DFT results

[r2SCAN] monoclinic Ca8Gd15AuO32 (calcium gadolinium gold oxide) (C2/m): V/N = 16.4 Å³ per atom
[HSE06+D3] orthorhombic As1 Rb7 S2 (Cmcm): net spin moment = 0.00 μB per atom
[r2SCAN] hexagonal Ru3Ga intermetallic (P63/mmc): bulk modulus = 250 GPa
[HSE06] monoclinic Ga6 Sb5 Se6 (P2): calculated smallest direct gap = 1.36 eV, calculated band gap in the presence of spin-orbit coupling = 1.12 eV